{"formula": "tetragonal Mg2SnZrO6", "sg": "I4/m", "xc": "PBE", "electron effective mass [m_e]": 0.32}
{"formula": "Sn3SiC4", "sg": "P-43m", "xc": "PBEsol", "electron effective mass [m_e]": 0.72}
{"formula": "monoclinic MgSn2Pb2Se3Te2", "sg": "Cm", "xc": "mBJ", "electron effective mass [m_e]": 0.31}
{"formula": "monoclinic AlCl3", "sg": "C2/m", "case": "freestanding sheet, layer count 1", "xc": "PBE+D3(BJ)", "electron effective mass [m_e]": 1.42}
{"formula": "BiSbBr6", "sg": "C2", "xc": "MS2", "electron effective mass [m_e]": 0.66}
{"formula": "1T-HfSe2", "sg": "P-3m1", "xc": "PBE+D3(BJ)", "remark": "doubtful: the gap is so narrow that the bands may be inverted", "electron effective mass [m_e]": 0.40}
{"formula": "rhombohedral MgTiO3", "sg": "R32", "xc": "PBE", "electron effective mass [m_e]": 2.16}
{"formula": "In3AlB2P3Sb3", "sg": "P31m", "xc": "PBEsol", "electron effective mass [m_e]": 0.18}
{"formula": "rhombohedral GeCrTe3", "sg": "R-3", "xc": "LDA", "electron effective mass [m_e]": 0.33}
{"formula": "PbAs2Se2Te2", "sg": "R-3m", "case": "sheet, 1 layer", "xc": "LDA", "electron effective mass [m_e]": 0.08}
{"formula": "WMoSSe3", "sg": "Pmn21", "case": "sheet, 2 layers", "xc": "r2SCAN+D3(BJ)", "remark": "doubtful", "electron effective mass [m_e]": 0.44}
{"formula": "orthorhombic LuSc2TaO7", "sg": "C2221", "xc": "PBEsol", "remark": "doubtful", "electron effective mass [m_e]": 1.11}
{"formula": "monoclinic LuScGe2O7", "sg": "C2", "xc": "PBE", "electron effective mass [m_e]": 0.46}
{"formula": "Al2InGaSe4", "case": "sheet", "xc": "AM05", "electron effective mass [m_e]": 0.47}
{"formula": "orthorhombic HfSiSn2O8", "sg": "Immm", "xc": "PBE", "electron effective mass [m_e]": 0.29}
{"formula": "monoclinic WMoS2Se2", "sg": "Cm", "case": "freestanding sheet, layer count 1", "xc": "r2SCAN+D3(BJ)", "electron effective mass [m_e]": 0.42}
{"formula": "2H-WSSe", "sg": "P63mc", "case": "freestanding sheet, layer count 1", "xc": "r2SCAN+D3(BJ)", "electron effective mass [m_e]": 0.33}
{"formula": "trigonal SiSSe", "sg": "P3m1", "case": "freestanding sheet, 2 ML", "xc": "r2SCAN+D3(BJ)", "electron effective mass [m_e]": 0.26}
{"formula": "LiBiO3", "sg": "R-3", "xc": "PBE", "electron effective mass [m_e]": 0.36}
{"formula": "monoclinic Sr2Al3InS8", "sg": "Pm", "xc": "PBE", "electron effective mass [m_e]": 1.29}
{"formula": "α-MoO3", "case": "freestanding sheet, 2 ML", "xc": "vdW-DF2", "electron effective mass [m_e]": 0.73}
{"formula": "triclinic Al5In3O12", "sg": "P1", "xc": "PBEsol", "electron effective mass [m_e]": 0.30}
{"formula": "monoclinic Li2TaNbN4", "sg": "C2/m", "xc": "LDA", "remark": "doubtful", "electron effective mass [m_e]": 0.48}
{"formula": "hexagonal BN", "sg": "P-6m2", "case": "freestanding sheet, 2 ML", "xc": "non-SCC DFTB+LJ (tight binding)", "electron effective mass [m_e]": 0.53}